Simulation summary

The (001) surface plane of RhSbP (space group P2₁/c) (top layer Sb, then P, from the bulk band edges) was studied in r2SCAN, where its electron affinity equals 4.38 eV.
Within r2SCAN+U, the (010) surface plane of NiMnO₂F₂ (space group P2/c) (top layer 2 F, then Ni, from the bulk band edges) is found to have an electron affinity of 4.57 eV.
The (011) surface plane of Cs₃AsSe₄ (space group Pnma) (top layer Se, then Cs, from the bulk band edges) was studied in r2SCAN+rVV10, where its electron affinity equals 3.11 eV.
Within HSE06, the (010) surface plane of Ca₅Ga₂Sb₆ (space group Pbam) (top layer Sb, then Ga, from the bulk band edges) is found to have an electron affinity of 3.31 eV.
The (100) surface plane of GaMo₄Se₈ (space group F4̄3m) (top layer 4 Se, then 2 Mo, from the bulk band edges) was studied in r2SCAN, where its electron affinity equals 4.92 eV.
The (110) surface of ZrCl4 (space group P2/c) (ending in Cl over Cl, from the bulk band edges) was studied in HSE06, where its electron affinity equals 4.11 eV.
The (010) surface of NdNiB5O10 (space group P21/c) (ending in half a plane of O over 2 B (out of NiB2O2), O, BO (out of BO2), O (out of BO2), NiO2 (out of NiB2O2), O, half a plane of O, NdB2, O, O, O, O, NdB2, 2 O, O, NiB2O2, O, BO2 and BO2, from the bulk band edges) was studied in r2SCAN+U (remark: 4f levels left out), where its electron affinity equals 3.37 eV.
The (001) surface of Sb8Se9S3 (space group P-1) (ending in 2 Se over 2 Sb and 2 Se, from the bulk band edges) was studied in HSE06, where its electron affinity equals 4.05 eV.
Within r2SCAN, the (102̄) surface plane of BiTa₃O₉ (space group P2₁/m) (top layer 2 O, then 2 O and O, from the bulk band edges) is found to have an electron affinity of 4.47 eV.
The (101) surface plane of SrCu₂O₃ (space group Cmmm) (top layer SrCu₂O₃, then SrCu₂O₃, from the bulk band edges) was studied in r2SCAN, where its electron affinity equals 3.35 eV.
Within r2SCAN, the (210) surface plane of Ga₄As₃P (space group P4̄3m) (top layer half a layer of As, then 2 Ga, from the bulk band edges) is found to have an electron affinity of 3.70 eV.
The (011) surface plane of CsUO₂(SeO₃)Cl (space group P2₁/c) (top layer Cl, then O, from the bulk band edges) was studied in HSE06, where its electron affinity equals 3.99 eV.
The (101) surface plane of Ga₂GeO₅ (space group Pnnm) (top layer O, then O and GaGe, from the bulk band edges) was studied in r2SCAN, where its electron affinity equals 4.79 eV.
The (100) surface plane of Ca₅Ga₆O₁₄ (space group Cmc2₁) (top layer CaGa₂O₄, then 2 O, from the bulk band edges) was studied in HSE06, where its electron affinity equals 2.86 eV.
Within r2SCAN, the (110) surface plane of MgIn₂S₄ (magnesium indium sulfide) (space group Fd3̄m) (top layer half a layer of S, then half a layer of In, half a layer of S and MgInS₂, from the bulk band edges) is found to have an electron affinity of 4.67 eV.
The (100) surface of CaAl4O7 (space group C2/c) (ending in half a plane of CaO over AlO2, from the bulk band edges) was studied in r2SCAN, where its electron affinity equals 1.45 eV.
The (01-12) surface of Y3ZrO6 (space group R-3) (ending in YO2 over Y, from the bulk band edges) was studied in r2SCAN, where its electron affinity equals 3.19 eV.
The (100) surface plane of C₁₀H₈CoN₈O₂ (space group P1̄) (top layer O₂H₂, then H, from the bulk band edges) was studied in HSE06, where its electron affinity equals 2.95 eV.
The (101) surface plane of chalcopyrite MgSnP₂ (top layer half a layer of P, then Mg, P and Sn, from the bulk band edges) was studied in HSE06, where its electron affinity equals 3.13 eV.
Within HSE06, the (110) surface plane of Hg₂CdSeS₂ (space group Cmc2₁) (top layer Hg₂S₂, then HgCdSeS, from the bulk band edges) is found to have an electron affinity of 4.72 eV.
Within HSE06, the (100) surface of K2NiF4-type Rb2MgF4 (space group I4/mmm) (ending in Rb2MgF4 over Rb2MgF4, from the bulk band edges) is found to have an electron affinity of -0.48 eV.
Within HSE06, the (210) surface plane of Dion–Jacobson layered perovskite CsBiNb₂O₇ (top layer O, then O, O, Nb and CsBiO, from the bulk band edges) is found to have an electron affinity of 3.83 eV.
The (110) surface plane of beta-indium sulfide (top layer half a layer of In, then In₃S₆, from the bulk band edges) was studied in HSE06, where its electron affinity equals 4.97 eV.
Within r2SCAN, the (001) surface of SrIn2O4 (space group Pnma) (ending in O over O and Sr, from the bulk band edges) is found to have an electron affinity of 3.42 eV.
The (110) surface of Ba5SiO4Br6 (space group C2/c) (ending in half a plane of Br over Br and Ba, from the bulk band edges) was studied in r2SCAN+rVV10, where its electron affinity equals 1.09 eV.
Within r2SCAN+U, the (100) surface plane of NdFeO₃ (neodymium orthoferrite) (space group Pnma) (top layer 2 O, then Nd, from the bulk band edges) (remark: 4f levels left out) is found to have an electron affinity of 3.45 eV.
Within HSE06, the (010) surface plane of Cs₂PdSb₂ (space group Cmcm) (top layer Cs, then CsSb₂, from the bulk band edges) is found to have an electron affinity of 1.39 eV.
The (010) surface of LiH2AsO4 (space group Pna21) (ending in Li over 2 O, from the bulk band edges) was studied in r2SCAN, where its electron affinity equals 2.97 eV.
The (010) surface of Ba3SrO4 (space group Cmmm) (ending in Ba2O2 over BaSrO2, from the bulk band edges) was studied in r2SCAN, where its electron affinity equals 0.38 eV.
The (010) surface plane of VO (vanadium monoxide) (space group Pmmn) (top layer VO, then VO, from the bulk band edges) was studied in HSE06, where its electron affinity equals -0.61 eV.
Within r2SCAN+rVV10, the (101̄) surface plane of BiScS₃ (space group P2₁/m) (top layer S, then ScS, from the bulk band edges) is found to have an electron affinity of 4.67 eV.
The (101) surface of Ba2NiF6 (space group I4/mmm) (ending in half a plane of F over Ba, from the bulk band edges) was studied in HSE06, where its electron affinity equals 1.67 eV.